{"compound": "RbNaO(100) slab", "space_group": "P4/nmm", "system": "4.0 Å film", "method": "GGA-PBEsol", "calculated smallest direct gap [eV]": 0.857}
{"compound": "LaBiO3(010) slab", "space_group": "P21/c", "system": "12.7 Å film", "method": "GGA-PBEsol", "remark": "doubtful: the cells may differ in a second way, such as a distortion that only some of them made, so their differences needn't come from the stated change", "calculated band gap [eV]": 2.42}
{"compound": "cadmium diarsenide (CdAs2)", "space_group": "P41212", "system": "(001) surface plane, 5.1 Å film", "method": "r²SCAN+D3(BJ)", "ionization potential [eV]": 4.80}
{"compound": "β-TaNO", "space_group": "P21/c", "system": "antimony-on-nitrogen substitution (SbN), 1 in 16", "method": "r²SCAN+SOC", "remark": "doubtful: it includes the strain energy of another functional's geometry", "substitution energy [eV]": 9.71}
{"compound": "TlGeF2Br", "space_group": "P21/m", "system": "sheet, 1 layer", "method": "r²SCAN+rVV10", "remark": "doubtful: the cell may not be fully relaxed", "electron affinity [eV]": 2.79}
{"compound": "In4Al2P2Sb3As", "space_group": "Pm", "method": "TPSSh", "onset of strong absorption (10 per μm) [eV]": 2.164, "reflectance at 589 nm [%]": 35.07, "refractive index at 589 nm": 3.855, "extinction coefficient at 589 nm": 0.424, "refractive index at 193 nm": 1.134, "extinction coefficient at 193 nm": 2.546}
{"compound": "Ta4Al2CN", "space_group": "P-3m1", "system": "neutral N vacancy, 32-atom cell, from the pure elements", "method": "MACE-MPA-0 (machine-learned potential)", "defect formation energy [eV]": 2.15}
{"compound": "Nb2Ni3", "space_group": "C2/m", "method": "HSE12", "volume [Å³ per atom]": 13.3}
{"compound": "SrCuGa6", "space_group": "P4/mmm", "system": "neutral oxygen in an interstitial position (O(i)), 32-atom cell", "method": "vdW-DF2", "density of states within about 0.4 eV of the Fermi level [states/eV per atom]": 0.242}
{"compound": "BaMn2Bi2(100) slab", "space_group": "I4/mmm", "system": "9.1 Å film", "method": "r²SCAN", "remark": "not the ground state", "net moment [μB per atom]": 1.73}
{"compound": "Ta2WMoO11", "space_group": "R3m", "system": "Zr substituting for Ta (site 2 of 2), 1 in 4", "method": "LAK", "net spin moment of the cell [μB]": 0.998, "largest spin moment on one atom [μB]": 0.260}
{"compound": "Tl2LiAgBr2Cl2", "space_group": "Pmm2", "method": "vdW-DF-cx", "energy of formation [eV per atom]": -1.07}
{"compound": "ScPdP(10-10) slab", "space_group": "P-62m", "system": "22.6 Å film", "method": "HSE", "work function [eV]": 2.72}
{"compound": "V9Zn2Si16", "space_group": "C2", "system": "middle pair", "method": "r²SCAN", "density of states within about 0.4 eV of the Fermi level [states/eV per atom]": 0.406, "interaction energy of the pair (negative for attraction) [eV]": 0.152}
{"compound": "Hg3Zn3S4Se2", "space_group": "Cm", "system": "neutral Hg-on-Se antisite (next to 1 Hg and 3 Zn), 36-atom cell", "method": "vdW-DF2", "calculated gap between filled and empty levels [eV]": 0.066}
{"compound": "IrSbP(001) slab", "space_group": "P21/c", "system": "5.8 Å film", "method": "HSE", "remark": "doubtful: it includes the strain energy of another functional's geometry", "surface energy [J/m²]": 1.40}
{"compound": "Zr4Sb2AsP", "space_group": "P-3m1", "method": "HSE", "density of states within about 0.2 eV of the Fermi level [states/eV per atom]": 0.194}
{"compound": "TaWSi4(110) slab", "space_group": "P4/mmm", "system": "4.6 Å film", "method": "MS0", "work function [eV]": 4.45}
{"compound": "FePt3Ga(100) slab", "space_group": "C2/c", "system": "4.4 Å film", "method": "HISS", "net moment [μB per atom]": 0.78}
{"compound": "Ga2Al3Sb2P3", "space_group": "Cm", "method": "N12", "energy of mixing from Ga2Al3Sb5 and Ga2Al3P5 in the Cm structure [meV/atom]": 39.24}
{"compound": "Ga8Te3Se5", "system": "sheet", "method": "HISS", "remark": "doubtful", "ionization potential [eV]": 6.33}
{"compound": "Sc5Ga3", "space_group": "C2/m", "system": "hafnium-on-scandium substitution (HfSc) (site 3 of 4), 1 in 20", "method": "SCAN+rVV10", "density of states within about 0.4 eV of the Fermi level [states/eV per atom]": 0.848}
{"compound": "Ba2AgCu", "space_group": "R3m", "system": "(11-20) surface, 4.6 Å film", "method": "r²SCAN+SOC", "work function [eV]": 2.59}
{"compound": "Ba4GeBr4", "space_group": "C2/m", "method": "rev-vdW-DF2", "calculated smallest direct gap [eV]": 0.434}
{"compound": "Co2Pt2NiAl", "space_group": "P4mm", "method": "EAM (force field)", "remark": "doubtful: it relaxed to a cell whose proportions differ from the given one's by over 8%", "lowest optical phonon at the zone centre (negative if imaginary) [cm⁻¹]": 61.42}
{"compound": "Hf5Si4", "space_group": "P41212", "system": "Zr substituting for Hf (6-fold site), 1 in 20", "method": "r²SCAN+SOC", "density of states within about 0.4 eV of the Fermi level [states/eV per atom]": 0.485}
{"compound": "W4Mo2C3", "space_group": "Cm", "system": "(010) surface, 13.5 Å film", "method": "GGA-PBEsol", "calculated band gap [eV]": 0.00}
{"compound": "La2AsTe(110) slab", "space_group": "P4/mmm", "system": "15.6 Å film", "method": "r²SCAN", "remark": "doubtful", "density of states within about 0.2 eV of the Fermi level [states/eV per atom]": 0.426}
{"compound": "UAu2Al2", "space_group": "Cmme", "system": "neutral gold-on-uranium antisite (AuU), 30-atom cell, from the pure elements", "method": "MS1", "remark": "not the ground state; doubtful: it includes the strain energy of another functional's geometry", "defect formation energy [eV]": -0.07}
{"compound": "ordered In0.6Al0.4As", "space_group": "C2/m", "system": "neutral aluminum vacancy (VAl), 30-atom cell", "method": "GGA-PBEsol", "density of states within about 0.4 eV of the Fermi level [states/eV per atom]": 0.502}
{"compound": "SrReO3", "space_group": "C2/m", "system": "niobium-on-rhenium substitution (NbRe), 1 in 6", "method": "r²SCAN", "substitution energy [eV]": -2.18}
{"compound": "mercuric cyanamide (HgCN2)", "space_group": "P21/c", "system": "cadmium-on-mercury substitution (CdHg), 1 in 8", "method": "mTASK", "calculated widest gap near the Fermi level [eV]": 2.678, "calculated gap between filled and empty levels [eV]": 2.678}